V_O near the a-HfO2/a-InGa3Zn2O8 interface, d = 0.2 Å from interface 1 into a-HfO2, first shell 2 Hf / 1 In / DFT-r2SCAN (remark: one site in one model; shallow levels aren't counted; includes a wider rearrangement of the stack; a lower structure may be missing) / stable charge state q for any EF in the a-InGa3Zn2O8 gap 2 e